DFT-PBEsol gives rhombohedral barium strontium lanthanum oxide BaSr2La4O9 (R3, no. 146) a ΔH_mix relative to Ba3La4O9 (R3) and Sr3La4O9 (R3) of -1.424 meV atom⁻¹.